1. hexagonal Zr6In2Al intermetallic [P-62m, no. 189]: r2SCAN interband contribution to ε2 at 3 eV 12, interband contribution to ε2 at 5 eV 6.9
2. tetragonal barium strontium ruthenium oxide (Ba2SrRuO6) [I4/m, no. 87]: r2SCAN spontaneous magnetization 0.15 T, DOS spin polarization at EF 100 %